## barium platinum gold arsenide (Ba2Pt4AuAs3) [#115]
r2SCAN meta-GGA results
mean ε2 over 800–2500 nm (interband only, no Drude term): 22

## NbNiTe5 [Cmcm]
r2SCAN+rVV10 results
mean ε2 over 800–2500 nm (interband only, no Drude term): 26